First-principles data

subsurface interstitial F under the Rh(100) surface, the most weakly bound atom of an adsorbed layer of 10.4 F atoms/nm² (6 per cell), with the others left on the surface, most stable site 2.15 to 4.3 Å deep | r2SCAN+rVV10 on rescaled rev-vdW-DF2 geometries (remark: the same calculation in rev-vdW-DF2 missed its lab check on pure metals) | relative energy (on-surface fluorine taken as zero) 4.69 eV
F absorbed interstitially just under the (110) surface of Cu, 1.8 F nm⁻², minimum-energy site for 2.15 Å ≤ depth ≤ 4.3 Å | RPBE on rescaled rev-vdW-DF2 geometries (remark: the same calculation in rev-vdW-DF2 missed its lab check on pure metals; a whole plane shifted sideways, so it may depend on the slab's size; metastable, as a structure with a displaced host atom lies lower; reference state: has an imaginary mode, so a lower structure may lie near) | relative energy (on-surface fluorine taken as zero) 3.15 eV
interstitial fluorine just below the Ni/Si-terminated (010) surface of NiSi, axes b < a < c, weakest-bound atom of a 5.2 F atoms/nm² adlayer (3 per cell), rest left on the surface, most stable site 2.15–4.3 Å below the surface | r2SCAN+rVV10 on rescaled rev-vdW-DF2 geometries (remark: the same calculation in rev-vdW-DF2 missed its lab check on pure metals) | relative energy (on-surface fluorine taken as zero) 4.44 eV